Simulation summary

crystal; symmetry; case; functional; remark; result
(011)-oriented C16H12MnN2O4 surface; P-1; NH-terminated, with H (out of CH), C, C, 2 C (out of C2H) and H beneath; r²SCAN+rVV10; -; "outward displacement of the outermost N atoms relative to the slab centre -0.13 Å; outward displacement of the outermost H atoms relative to the slab centre -0.05 Å"
Ca2Zn3Ga4Ge; P-4m2; (112) surface, ending in ZnGa over Ca2ZnGa2Ge; r²SCAN; -; specific surface energy 0.75 J m-2
(001)-oriented orthorhombic Ba2SiO4 surface; -; Ba-terminated, with 2 O beneath, from the bulk band edges; HSE; -; ionization energy 5.04 eV
cubic GaP; -; missing Ga atom neighboring a Cd dopant on a Ga site; HSE; "Cd_Ga–v_Ga can rearrange into a lower defect; v_Ga can rearrange into a lower defect"; "E_bind (Cd_Ga^{1-} + V_Ga^{1-} -> (Cd_Ga–V_Ga)^{2-}, positive means attraction) 0.26 eV; E_bind (Cd_Ga^{1-} + V_Ga^{2-} -> (Cd_Ga–V_Ga)^{3-}, positive means attraction) -0.33 eV; E_bind (Cd_Ga^{1-} + V_Ga^{3-} -> (Cd_Ga–V_Ga)^{4-}, positive means attraction) -0.91 eV"